formula; space group; system; theory; remark; CBM effective mass [m₀]
Li2BaSiO4; I-42m; -1% biaxial strain in the (100) plane; r2SCAN; -; 0.55
C6H2F4O2; P21/c; at 2 GPa; r²SCAN+D3(BJ); -; 0.60
InO₃Sc; #194; -; r2SCAN; -; 0.31
ordered Mg₀.₅Zn₀.₅Na₂SiSe₄; #38; at a pressure of 2 GPa; HSE06; -; 0.23
Hf₃O₈Sn; #166; at a pressure of 15 GPa; r²SCAN+rVV10; doubtful; 0.97
MoN₄Na₂Si; #82; -; r²SCAN+D3(BJ)-ATM; -; 1.52
C10H12O8; P-1; -; rVV10; doubtful: the cell isn't fully relaxed; 5.13
Ba₃GeSe₄; #123; at the lattice parameters of Ba₃GeS₄; PBEsol; -; 0.20
ordered Cs₀.₅K₀.₅IO₃; #6; ε_biax = -0.75% in the (001) plane; r2SCAN; -; 0.53
C4H12CuN2O4; P21/c; at 2 GPa; r2SCAN; -; 4.38
phosphorus trifluoride; #40; at a pressure of 4 GPa; LDA; doubtful; 1.96
Br₃CF₃Ge; #12; -; HSE06+D3; -; 1.75
C₃Cl₃N₃; #15; at a pressure of 4 GPa; LDA; -; 2.04
BaBi₂Ga₂O₇; #155; at the lattice parameters of BaBi₂Al₂O₇; r2SCAN; -; 0.85
C₁₆H₆Cl₂N₄; #14; at a pressure of 4 GPa; rVV10; -; 1.60
BaHMgSb; #129; -; r2SCAN; -; 0.45
yttrium oxybromide; #129; -; rev-vdW-DF2; -; 0.68
Mg₂S₂SeZn; #5; -; PBEsol; -; 0.36
Se₂Te₄W₃; #156; -1.6% uniaxial strain parallel to [1-100]; SCAN; -; 0.41
AuK₃S₂; #155; -; LDA; -; 0.52
silver(III) oxide; #43; -; r2SCAN; -; 0.87
PbGe7SeTe7; Cm; -; r2SCAN; -; 0.29
ClF₂NaSn; #11; -; TM; -; 0.73
Br₄CsInK₂; #139; -; r²SCAN-L; -; 0.54